transition-state theory on r2SCAN+rVV10 (no better than guessing on published processes) predicts that the initial uptake of bis(cyclopentadienyl)dimethylhafnium after the inhibitor acetylacetone (enol) (100 Pa; a full layer wherever it stays) on adsorbate-free W(110) against non-crystalline Si3N4 with 4.3 NH2 and 4.3 NH per square nanometre (precursor at 10 Pa) (remark: this method missed its lab check on sticking probabilities; first steps on ideal surfaces, not a film's selectivity; one patch of a glass that a learned potential made; the slab has a lower form; this approach missed its lab check on selectivity; uptake on W(110) is rough) has a log10 of the uptake rate ratio of W(110) to Si3N4 at 150 °C of -18.8, a log10 of the uptake rate ratio of W(110) to Si3N4 at 250 °C of -15.4 and a log10 of the uptake rate ratio of W(110) to Si3N4 at 350 °C of -13.2.